Simulation summary

At the r²SCAN level, Sr2Gd5As3Te4 in I4/mmm shows a largest atomic magnetic moment of 7.05 μB, a magnetization of 0.00 T, an unsigned degree of spin polarisation at EF of 0.00 % and a ferromagnetic stabilization energy relative to the lowest competing magnetic order of -20 meV per magnetic atom.
At the strained cells' stresses (r2SCAN+rVV10) level, Si2O3Cl2 in R-3 (temperature: 300, carriers: electrons, doping: 19) shows a longitudinal elastic constant cl (input to AMSET) of 29 GPa.
According to GW (G0W0@r2SCAN), AcInO3 in Pnma (start: r²SCAN) has a calculated energy gap of 4.32 eV.
At the RPBE level, BeAl4B2O10 in P21/c (compare: mixture) shows a bandgap computed using the RPBE functional of 5.95 eV.
At the r²SCAN level, calcium tantalum oxide (CaTa6O16) in Pm shows a density of 8.49 g/cm3 and an E_coh of 7.27 eV/atom.
At the r2SCAN+rVV10, against HSE06's band edges level, the point defect H_i in thorium tin telluride (ThSnTe3) in Pnma shows a donor depth below Ec of 1.08 eV, a defect acceptor level above the valence band edge of 0.39 eV, an ionisation energy of the defect's deepest level with respect to the closer band edge of 0.39 eV and an E_f(H_i⁺, EF = E_VBM) of 1.00 eV.
According to a search for hops corrected in HSE06 (with a learned potential, which alone relaxed some or all structures), lithium iron oxide (LiFeO2) in Pnma (ion: Li, by: vacancy, directions: 1) has a HSE06 migration energy for vacancy-mediated Li diffusion along the most favorable pathway of 0.54 eV.
At the HSE06 level, ZnHfN2 in P3m1 shows a calculated Eg^dir of 3.69 eV, a calculated energy gap including spin-orbit interaction of 3.31 eV, a density of 9.33 g/cm3 and a formation energy with respect to competing phases of -45 meV atom⁻¹.
According to r²SCAN, the (10-17) surface plane of hafnium aluminum carbide (HfAl8C7) in R-3m (remark: may be polar) has a specific surface energy of 2.06 J/m².
At the r²SCAN level, CsRbZn8Sb2Te6O32 in P-1 shows a density of 5.56 g/cm3 and an E_coh of 3.83 eV/atom.
According to r2SCAN+rVV10, KSe4S5 in P-1 has a magnetization M of 0.00 μ_B/atom.
According to r²SCAN, magnesium zirconium chloride (MgZrCl6) in P-31c has a calculated energy gap of 4.07 eV.
At the r2SCAN+rVV10 level, Ba3TaAs3Se in R3m shows a V/N of 31.9 A^3/atom.
At the r²SCAN level, the (111) surface plane of tantalum gallium silicide (Ta5GaSi3) in Pnma shows an E_vac − EF of 4.21 eV.
According to r2SCAN+rVV10, the (102) surface plane of tantalum iridium aluminum antimonide (Ta3Ir4Al2Sb3) in Fmm2 (remark: may be polar) has a specific surface energy of 2.28 J/m².
According to r2SCAN+rVV10, ordered CoTeBr0.5Cl0.5 in Pmm2 has a density of 6.07 g/cm3, a formation energy with respect to competing phases of 154 meV atom⁻¹, an E_coh of 3.33 eV/atom and a DOS at the Fermi level of 0.16 per eV per atom.
At the r²SCAN level, BaNdON in P4/nmm shows a bulk modulus B of 76 GPa.
According to r²SCAN, potassium gallium sulfide (KGaS2) in I-42d has a rigidity modulus of 14 GPa and an E of 36 GPa.
At the r2SCAN+rVV10 level, the (10-12) surface of KNbTe2 in P63/mmc shows a specific surface energy of 0.51 J/m².
At the HSEsol level, CsAgSiTe3 in Cmcm shows a magnetization M of 0.00 μ_B/atom.
According to r2SCAN+rVV10, the (0001) surface of K6ZnAs2Te in R-3m has a semi-local DFT ionization potential (IP) of 2.70 eV and a semilocal electron affinity χ = E_vac − EC of 1.43 eV.
According to r2SCAN+U, Mn2CrSbO6 in P21 has an E_form of -2.00 eV/atom.
At the r²SCAN level, Zr3Te8O22 in P-1 shows an E_form of -1.72 eV/atom.
According to r2SCAN+D4, LiAlGe2Se4 in P21/c has a density of 4.35 g/cm3 and a formation energy with respect to competing phases of 67 meV atom⁻¹.